DFT results

orthorhombic C2Cl4N3P (space group No. 63), 4 GPa
functional: HSE06+D3(BJ)
computed bandgap: 4.54 eV

Pb7Bi2 (space group P-31m), -2.4% biaxial strain in the (0001) plane
functional: DFT-HSE06
computed bandgap: 0.00 eV

Pt3Co3Ni4 (space group P3m1)
functional: DFT-PBEsol
computed bandgap: 0.00 eV

tetragonal PbGa4Zn3Sr2 (space group No. 115), -0.8% [110] uniaxial strain
functional: mBEEF
computed bandgap: 0.00 eV